Simulation summary

Within r2SCAN, CdSiN2 [I-42d] is found to have a modulus of the nitrogen nuclear quadrupole coupling e²Qq/h of 0.645 MHz and a highest nuclear quadrupole resonance frequency of nitrogen of 0.552 MHz.
In2Ag2Sc2La [R-3m] was studied in r2SCAN, where its modulus of the indium nuclear quadrupole coupling e²Qq/h equals 75.6 MHz and its highest nuclear quadrupole resonance frequency of indium equals 12.6 MHz.
Within r2SCAN, FeY2LaSr [P4/mmm] is found to have a modulus of the lanthanum nuclear quadrupole coupling e²Qq/h of 4.69 MHz, a highest nuclear quadrupole resonance frequency of lanthanum of 1.01 MHz, a principal EFG component Vzz at the Y site of -11.2 ×10²¹ V/m², an EFG asymmetry (Y) of 0.10, a principal EFG component Vzz at the Fe site of 2.19 ×10²¹ V/m² and an EFG asymmetry (Fe) of 0.00.
Co4ScSi2 [P4_2/mnm] was studied in r2SCAN, where its modulus of the cobalt nuclear quadrupole coupling e²Qq/h equals 14.7 MHz, its highest nuclear quadrupole resonance frequency of cobalt equals 3.12 MHz, its principal EFG component Vzz at the Si site equals -1.58 ×10²¹ V/m² and its EFG asymmetry (Si) equals 0.65.
Within r2SCAN, Rh2CrMo [I4/mmm] is found to have a modulus of the chromium nuclear quadrupole coupling e²Qq/h of 2.32 MHz, a highest nuclear quadrupole resonance frequency of chromium of 1.16 MHz, a principal EFG component Vzz at the Rh site of 1.69 ×10²¹ V/m² and an EFG asymmetry (Rh) of 0.00.
Within r2SCAN+rVV10, AuMgKTe2 [Cmme] is found to have a modulus of the magnesium nuclear quadrupole coupling e²Qq/h of 5.36 MHz, a highest nuclear quadrupole resonance frequency of magnesium of 1.56 MHz, a principal EFG component Vzz at the Te site of 21.8 ×10²¹ V/m² and an EFG asymmetry (Te) of 0.68.
Within r2SCAN+rVV10, NaReO2F4 [P-421m] is found to have a modulus of the rhenium nuclear quadrupole coupling e²Qq/h of 1073 MHz, a highest nuclear quadrupole resonance frequency of rhenium of 289 MHz, a principal EFG component Vzz at the O site of 7.97 ×10²¹ V/m², an EFG asymmetry (O) of 0.22, a modulus of the oxygen nuclear quadrupole coupling e²Qq/h of 4.93 MHz and a highest nuclear quadrupole resonance frequency of oxygen of 1.47 MHz.
V2SrNa2O7 [R32] was studied in r2SCAN, where its modulus of the strontium nuclear quadrupole coupling e²Qq/h equals 29.0 MHz, its highest nuclear quadrupole resonance frequency of strontium equals 4.83 MHz, its principal EFG component Vzz at the V site equals 2.71 ×10²¹ V/m², its EFG asymmetry (V) equals 0.00, its modulus of the vanadium nuclear quadrupole coupling e²Qq/h equals 3.41 MHz and its highest nuclear quadrupole resonance frequency of vanadium equals 0.731 MHz.